At the r²SCAN level, monoclinic ZnAg2Y8 in C2/m shows a mean Bader basin volume (Y) of 22.9 Å³, a mean Bader basin volume (Ag) of 41.2 Å³ and a mean Bader basin volume (Zn) of 41.4 Å³.
According to r²SCAN, tetragonal Pd2Ni5Fe in I4/mmm has a site moments (Fe) of 3.17 μB and a site moments (Pd) of 0.21 μB.
At the r²SCAN level, orthorhombic IrRuCa2Ge2 in Ibam shows a mean Bader basin volume (Ca) of 14.8 Å³, a mean Bader basin volume (Ru) of 19.3 Å³, a mean Bader basin volume (Ir) of 22.0 Å³ and a mean Bader basin volume (Ge) of 25.8 Å³.
At the r²SCAN level, tetragonal Al4NiSc5 in P4/mmm shows a formation energy of -0.47 eV per atom.
At the r²SCAN level, tetragonal CuRh4Sr2Sb3 in P-4m2 shows a states at Fermi level with spin-orbit coupling of 0.62 per eV per atom.
According to r²SCAN, monoclinic Al9Pd3Y2 in C2/c has a field gradient Vzz (Y) of -0.96 ×10²¹ V/m² and a field gradient's asymmetry (Y) of 0.49.
At the r²SCAN level, orthorhombic Zn5Mn in Cmmm shows an elastic constant (C11) of 143 GPa, an elastic constant (C12) of 71.0 GPa, an elastic constant (C13) of 67.9 GPa, an elastic constant (C22) of 136 GPa, an elastic constant (C23) of 65.9 GPa and an elastic constant (C33) of 144 GPa.
At the r²SCAN level, monoclinic CuRhBa3 in P21/m shows a plasma frequency of 1.68 eV, a rms Fermi velocity of 3.08 ×10⁵ m/s, a resistivity times mean free path of 64.4 ×10⁻¹⁶ Ω m², a lowest plasma frequency of 1.29 eV, a highest plasma frequency of 2.14 eV and a resistivity times mean free path along best axis of 45.3 ×10⁻¹⁶ Ω m².